CCSD(T)//ωB97X-D3(BJ) gives the gas-phase dissociation GaMe2(NH2) → GaMe(NH2) + CH3 (remark: not checked against measurements) a bond dissociation energy at 0 K of 3.31 eV.

PW6B95-D3(BJ)//ωB97X-D3(BJ) predicts that the gas-phase oxygen transfer Ru(dmbd)(CO)2 + N2O → RuO(dmbd)(CO)2 + N2 (dmbd: 2,3-dimethylbutadiene) (remark: the same calculation in ωB97M-V missed its lab check on activation energies; spin-contaminated; part of the path wasn't followed, so the barrier may be higher) has a Δ‡H at 298 K referenced to the separated reactants (singlet reaction path) of 94.1 kJ/mol.

HSE06 predicts that Pca21-phase ZrO$_2$ with V on 12.5% and vacancies on 3.12% of the cation sites, the vacancies compensating the dopant charge (zero stress, single Zr$_{27}$V$_4$O$_{64}$ SQS, single domain, axis 1 ∥ long axis, axis 3 ∥ P (fluorite reference)) (remark: not checked against measurements; the polar phase is strongly distorted) has an elastic stiffness constant C$_{11}$ of 177 GPa, an elastic stiffness constant C$_{22}$ of 281 GPa, an elastic stiffness constant C$_{33}$ of 297 GPa, an elastic stiffness constant C$_{23}$ of 89 GPa, an elastic stiffness constant C$_{13}$ of 36 GPa and an elastic stiffness constant C$_{12}$ of 75 GPa.

r2SCAN+rVV10 predicts that a free-standing HfO$_2$ slab (parent phase: tetragonal P42/nmc, orientation: (110), cation layers: 6) (Miller indices referred to a 3.6 × 3.6 × 5.2 Å cell, 2 NH$_3$ adsorbed per 26 Å² surface cell on each side) (remark: not checked against measurements; the film left that phase as it relaxed, and what it became depends on the search; the phase may yet survive in DFT) has a cation layer 1–2 spacing change vs. bulk (layer 1 at surface, avg. of both sides) of 4.1 %, a cation layer 2–3 spacing change vs. bulk (layer 1 at surface, avg. of both sides) of 4.6 % and a cation layer 3–4 spacing change vs. bulk (layer 1 at surface, avg. of both sides) of 4.4 %.